Crystal & Symmetry & System & Method & Remark & Result \\
\hline
CH2F2 adsorbed on β-Si3N4(0001) with 6.0 NH2 and 6.0 NH per nm² & - & coverage 0.67 per nm², intact & r2SCAN+rVV10 & not checked against measurements & adsorption energy (negative if bound) -0.40 eV \\
rutile tin dioxide & - & (Hᵢ + Vac_Sn) complex, charge -2, spin 1/2, about C1 symmetry, nucleus: O with 2 Sn at 2.07 to 2.10 Å, with the most spin & hybrid DFT (HSE06) & - & ¹⁷O principal hyperfine coupling constant (smallest in magnitude) 81.6 MHz; principal component of A(¹⁷O) with the second-largest magnitude 85.7 MHz; ¹⁷O A-tensor eigenvalue of largest magnitude -317 MHz; core-polarisation term of the isotropic ¹⁷O HFCC 114 MHz \\
hydroxylated monoclinic HfO2(-111), with 2.3 terminal OH and 2.3 bridging OH per nm² & - & band of the bend of OH bonded to two Hf (the highest in wavenumber of 5 such; one mode per cell) at the reacting site after the step O-HfCl3* + H2O → O-HfCl2(OH)* + HCl (earlier: HfCl4 binds at O-H and loses Cl as HCl), 1.3 nm² cell & rev-vdW-DF2 & such values missed their lab check in r2SCAN+rVV10; the product may have lower forms & harmonic frequency 802 cm^-1 \\
perovskite-phase CaTiO₃ & - & (110) film at -2% biaxial strain, space group Pnma, pseudocubic axes a ≤ b, single domain at 0 K and fixed strain & DFT-PBEsol & the same calculation in r2SCAN+rVV10 missed its lab check; r2SCAN+rVV10 overestimates undoped CaTiO3's permittivity & out-of-plane differential permittivity averaged over fields from −1 to +1 MV/cm 241; field-induced polarization perpendicular to the film at 1 MV/cm 21.24 μC cm⁻²; out-of-plane energy storage density at 1 MV/cm 6.02 J/cm³ \\
SiCl₄ on a fluorinated β-Ga₂O₃(010) slab with 2.9 terminal and 8.7 bridging F per square nanometre & - & coverage 0.73 per nm², reacted: split into SiCl3 (on F) and Cl (on Ga), 1 Si-Cl bond opened & HSE06-D3//r2SCAN+rVV10 & not checked against measurements; the surface is metastable, as it has a lower form; other products may be lower & reactive adsorption energy E_ads vs. gas-phase adsorbate (more negative = stronger binding) -1.47 eV \\
the gas-phase ligand exchange Ga(CH3)3 + SiH2Cl2 → Ga(CH3)2Cl + SiH2ClCH3 & - & - & transition-state theory with Eckart tunneling on PW6B95-D3(BJ)//ωB97X-D3(BJ) & not checked against measurements & log10 of the bimolecular rate constant in cm³/(molecule·s) at 100 °C (high-pressure limit) -27.7; log10 of the bimolecular rate constant in cm³/(molecule·s) at 200 °C (high-pressure limit) -25.0; log10 of the bimolecular rate constant in cm³/(molecule·s) at 300 °C (high-pressure limit) -23.2; log10 of the bimolecular rate constant in cm³/(molecule·s) at 400 °C (high-pressure limit) -21.9 \\
initially bare a-InGaZnO₄ with 0.9 HBr adsorbed per nm² & - & reaction HBr(g) → HBr(surface, split or whole), 1.16 nm² cell & HSE06//r2SCAN+rVV10 & not checked against measurements; one patch of a glass that a learned potential made & mean ΔE_rxn from zero up to this coverage -2.55 eV \\
monoclinic zirconia & P2₁/c & Ru_Zr defect, net spin 1 μB at charge -3 and 0 μB at charge -4, in a metastable form at charge -3 & DD-r2SCAN + one-dimensional multiphonon theory with HSE06 coupling & one charge is never the lowest (negative U); a lower electronic state was found; the carrier changes its orbital on the way; one vibration describes it poorly; the repulsion is overstated; such values missed their lab check badly, and real capture can be far faster & direct nonradiative multiphonon electron capture cross section at room temperature, initial charge state -3 1.7e-23 cm² \\
H-covered Si(001)-2×1 & - & band of the Si-H stretch of SiH bonded to three Si (2 modes per cell) at the reacting site before the step BH3(g) + H* → BH2* + H2(g) (at a surface Si atom), 2.4 nm² cell & r2SCAN+rVV10 & not checked against measurements; this method's intensities are noisy on Si and Ge, and weak ones by twofold or more & out-of-plane IR intensity per cell 34 km/mol \\
aqueous species WO₂F₃(H₂O)⁻ & - & distorted octahedral, singlet & B3LYP-D4/C-PCM with no outer waters & - & r(O–H) for the most positive H 0.971 Å; ZPVE 96.0 kJ/mol; CN(W) 6 \\
formation of [Hg(NH₃)₃(H₂O)₂]²⁺ from [Hg(NH₃)₂(H₂O)₂]²⁺ and NH₃ in water & - & - & r2SCAN-D4/SMD//B3LYP-D4 with 12 explicit outer waters & the same calculation in ωB97M-V/SMD missed its lab check; the method's mean absolute error on like measurements is 1.9 log units & binding constant expressed as log10 K at 25 °C 2.1 \\
SiH(OH)₂-SiH₃(aq) & - & before any attack on the bond shown by the dash & ωB97M-V/SMD//B3LYP-D4 & - & Wiberg index of the scissile Si–Si bond to the leaving group 0.96; IAO charge on the central Si atom 1.24 e; IAO charge on the leaving Si 0.35 e; orbital energy of the HOMO -10.141 eV; E_LUMO (possibly a diffuse state) 0.832 eV \\
neutral aqueous hydrolysis of Si(SiH₃)₂(OH)-H (a molecular model of silicon) at the Si–H bond & - & 3 further explicit waters, in pure water, associative path & ωB97M-V/SMD//B3LYP-D4 & this method missed its lab check & gas-phase electronic energy component of the Gibbs free energy of activation at 25 °C 83.1 kJ/mol; continuum solvation contribution to the Gibbs energy of activation at 25 °C -21.9 kJ/mol; ZPE correction to the activation free energy at 25 °C -6.5 kJ/mol; ΔH_therm contribution to ΔG‡(25 °C) -1.9 kJ/mol; entropic contribution (−TΔS‡) to the Gibbs free energy of activation at 25 °C 46.8 kJ/mol \\
gas-phase dissociative electron attachment e⁻ + SnH3Me → SnH2Me + H⁻ & - & - & r2SCAN-D4//ωB97X-D3(BJ) & not checked against measurements & thermodynamic energy threshold E_thr at 0 K 2.44 eV \\
atomic Si adsorbed on Al-terminated RuAl(100) & - & - & r2SCAN+rVV10//rev-vdW-DF2 & the same calculation in rev-vdW-DF2 missed its lab check & ΔEf [SiH₄(g)/H₂(g) reference] 0.21 eV \\
α-cristobalite SiO2(101) with 4.9 single silanols per nm² & - & O atom (in Cl3MoO; bonded to Mo) of the adsorbed product of the step O-H* + MoOCl4 → O-MoOCl3* + HCl, coverage 0.61 per nm² & r2SCAN ΔSCF on r2SCAN+rVV10 geometries & its lab check passed, but had no case like this; the product may have lower forms; less sure, as electrons probably drifted into a level that the hole pulls down & O 1s core ionization energy (relative to the vacuum level of the surface with no adsorbate, calibrated using one experimental peak) 538.44 eV; XPS chemical shift of O 1s from the substrate component 0.47 eV; final-state contribution to the O 1s core-level shift relative to the substrate peak -1.76 eV \\
reaction cyclo[C(CH2CH3)CH2CH2CHCH]* → EtCpH* + H* on Si-terminated NiSi2(111) & - & EtCpH: 1-ethylcyclopentadiene & rev-vdW-DF2 & not checked against measurements & energy of reaction with all species adsorbed separately 0.25 eV \\
clean ruthenium (0001) surface & - & reaction Ru(chd)(CO)3 → C9H7O3Ru* + H* (by C-H scission; Ru(chd)(CO)3 = tricarbonyl(1,3-cyclohexadiene)ruthenium) at a full inhibitor layer of trimethoxy(propyl)silane (bound by Si(nPr)(OMe)3 → SiC6H15O3* + ½ H2; 1.9 per nm²), 1.57 nm² cell & r2SCAN+rVV10 & an unconfirmed saddle; the inhibitors move aside, over an unknown barrier & Bader charge of the reacting Ru atom at the transition state 0.07 e; Bader charge of the reacting C atom at the transition state -0.11 e; Bader charge of the reacting H atom at the transition state -0.10 e \\
gaseous Al(NEtMe)2 & - & name: bis(ethylmethylamido)aluminium & ωB97X-D3(BJ) & - & Al partial atomic charge (Hirshfeld) 0.38 e; Hirshfeld charge on each ethylmethylamido ligand -0.19 e; Al Hirshfeld spin population 0.81; Hirshfeld spin population on each ethylmethylamido ligand 0.1 \\
originally adsorbate-free NiSi(010) (space group setting Pnma, shortest cell edge b) after an uptake of 28.3 H atoms/nm² & - & removal of one surface atom as Ni(g), 1.13 nm² cell & rev-vdW-DF2//r2SCAN+rVV10 & not checked against measurements; a rebuilt layer, which a real surface needn't reach; an upper bound; the starting surface has a lower form & minimum removal energy over the sites sampled, any ligands coming from the surface 5.53 eV \\
zinc blende SiGe & - & Ag_Si defect, an ordered alloy, in its lowest form at each charge & DFT (r2SCAN) & the spin is unsure; not checked against measurements & E(+/0) - E_VBM 0.06 eV; pressure dependence of the (+1/0) level above EV, d(ET − EV)/dP -2 meV/GPa; pressure coefficient of the (+1/0) transition level relative to the conduction band, as depth below the CBM -16 meV/GPa \\
Sn_S point defect in suspended monolayer 1T-HfS₂ & - & - & hybrid DFT (HSE06) & a further charge may be stable & favoured charge state q for EF in the middle of the gap 2 e; most positive thermodynamically stable charge 2 e; lowest thermodynamically stable charge state 0.00 e \\
Ti(CH₃CH(CH₂)CH₃)Cl₃ surface species on the Al-terminated (110) facet of Al₃Ti & - & - & rev-vdW-DF2 & - & longest C-C bond length in the adsorbate 1.56 Å; maximum Ti–Cl bond distance in the adsorbate 2.48 Å \\
free pair of neutral cobalt and rubidium atoms & - & lowest electronic state found, head-on collision, by centre-of-mass energy & scalar-relativistic PBE0 & not checked against measurements & minimum approach distance at an energy of 1000 eV 0.582 Å; minimum approach distance at an energy of 3000 eV 0.4037 Å \\
tetragonal barium titanate & - & W_Ti defect & DD-RSH-CAM & the perfect host is probably unstable at 0 K & zero-phonon line (ZPL) for hole capture at q = +1 3.24 eV; reorganization energy for hole capture by the q = +1 defect 1.12 eV; average vibrational quantum for hole capture by a center of charge +1 79 meV; HR factor S, lower limit (h⁺ capture, charge state +1) 14.1; classical nonradiative hole-trapping barrier (defect charge +1 before capture) 1.00 eV; Eem (radiative h⁺ capture, initial charge +1) 2.12 eV \\
non-crystalline Ga-Zn oxide of metal composition Ga:Zn = 1:1 & - & O atom (bonded to 1 Ga and 3 Zn; 2.96 Å from the defect) at an O vacancy (charge +2; the missing O was bonded to 1 Ga and 3 Zn; nearest metals Ga at 2.1 Å, Zn at 2.2 Å, Zn at 2.2 Å, Zn at 2.2 Å and Ga at 3.0 Å) & DFT (r2SCAN) & not checked against measurements; a learned potential made the glass; includes a lasting rearrangement of the glass; without the cell's charged background, about 0.2 eV higher per unit of positive charge; with the core hole its sign may differ & ΔEB(O 1s, initial state) with respect to the pristine-film O average 0.65 eV; initial-state O 1s core-level shift (CLS) from the same atom's binding energy in the pristine structure 0.26 eV \\
ZrAl & Cmcm & interstitial N & DFT (r2SCAN) & not checked against measurements & relative formation energy of N (most stable site = 0) under extreme Zr-rich conditions, at which a native defect forms at no energy cost 0.00 eV; relative formation energy of N (most stable site = 0) under extreme Al-rich conditions, at which a native defect forms at no energy cost 0.00 eV; defect formation energy relative to the lowest-energy N site, with chemical potentials halfway between their extremes 0.00 eV \\
H interstitial in 10:1:1 (In:Ga:Zn) amorphous In-Ga-Zn oxide & - & charge -1, with H bonded to In at 1.84 Å, In at 2.12 Å, and 2.61 Å from the nearest O & DFT (r2SCAN) & a learned potential made the glass; this method's wavenumbers just missed their lab check & wavenumber of the stiffest harmonic H mode 1430 cm^-1; net charge on H by Bader partitioning -0.47 e \\
tungsten carbide & P6̄m2 & free-standing [21̄1̄0] NW (diameter 1.09 nm), 26 atoms per repeat, as W13C13 & PBEsol on rescaled r2SCAN geometries & not checked against measurements & energy per atom relative to the bulk crystal at 0 K 1.027 eV per atom; excess energy per unit nominal surface area at 0 K 4.33 J/m2 \\
O in place of one Ti atom 3.1 Å below the Si/Ti-terminated TiSi(210) surface & - & axes b < c < a, O relaxes off the site & rev-vdW-DF2 & this method missed its lab check on pure metals & substitutional formation energy E_f (μ_O from gaseous H₂O minus H₂, μ_Ti from bulk solid Ti) 2.32 eV; E_segr from a like site at 5.1 Å depth to this site (negative if exothermic) -0.83 eV \\
one Ge atom filling a single Ti vacancy 1.0 Å beneath the Si-terminated (111) facet of TiSi₂ (C54) & - & axes a < b < c, Ge relaxes off the site & r2SCAN+rVV10 on rescaled rev-vdW-DF2 geometries & the same calculation in rev-vdW-DF2 missed its lab check on pure metals; the clean surface is partly reconstructed & substitutional energy of Ge at the Ti site (μ_Ge and μ_Ti from the pure solids) 2.49 eV; E_segr from a like site at 4.7 Å depth to this site (negative if exothermic) -2.24 eV \\
Ta(CH₃)(NH₃)Cl₂ adsorbed on the N termination of epsilon-TaN(101̄1) & - & - & RPBE//rev-vdW-DF2 & the same calculation in rev-vdW-DF2 missed its lab check; some starts fell apart, so it may be short-lived & E_form (ref. Ta(s), CH₄(g), HCl(g), NH₃(g), H₂(g)) -2.79 eV \\